C2TiW2 (space group R-3m, #166), (01-15) surface by DFT (r2SCAN) -> work function 4.12 eV
SmTiO2N (space group Pc), (010) surface by the study of adsorption in HSE06 (starting from r2SCAN's structures) -> adsorption energy of CO by HSE06 -0.32 eV
SeZr3 (space group P42/n, #86) by a learned potential, on slabs that it relaxed and DFT didn't -> mean surface energy of the equilibrium shape, from slabs that a learned potential relaxed and DFT didn't 1.75 J/m², share of the equilibrium shape on its main form of face, from slabs that a learned potential relaxed and DFT didn't 17 %, flatness of the equilibrium shape, from slabs that a learned potential relaxed and DFT didn't 1.01, elongation of the equilibrium shape, from slabs that a learned potential relaxed and DFT didn't 1, sphericity of the equilibrium shape, from slabs that a learned potential relaxed and DFT didn't 0.98
Hf2Re6Y (space group Cmcm, #63), (111) surface by DFT (r2SCAN) -> surface energy 2.84 J/m2